Compound; Space group; System; Functional; Distance from the Sc atom to its nearest neighbour, S (charge -1) [Å]; Displacement of the Sc atom from the lattice site (charge -1) [Å]
1T-HfS2; P-3m1, No. 164; Hf-site Sc (ScHf); DD-RSH-CAM; 2.56; 0.00